## aluminum tantalate (AlTaO4) (space group P2/c, No. 13)
DFT-PBEsol results
G_VRH: 105.8 GPa
VRH Young's modulus: 273.8 GPa
ν (Hill average): 0.294
polycrystalline longitudinal elastic wave velocity vl: 6.961 km/s
transverse sound velocity vt of the polycrystalline aggregate: 3.762 km/s

## C8 Ca3 Mg1 (space group Immm, No. 71)
DFT-PBEsol results
remark: doubtful: the cell and its end members may not have kept one structure
formation energy referenced to the P42/mnm phases of MgC2 and CaC2: 30.17 meV per atom